First-principles data

* hexagonal TaN (No. 187), vacancy-assisted Ge migration, substitutional on the N site, paired with V_N: RPBE on r2SCAN geometries (remark: not checked against measurements; activation energies built on it missed their lab check) activation energy for migration within the (001) plane 4.18 eV, upper-bound activation energy for migration in three dimensions 7.19 eV, peak energy of the highest impurity–vacancy exchange step, measured from the most strongly bound impurity–vacancy pair 3.48 eV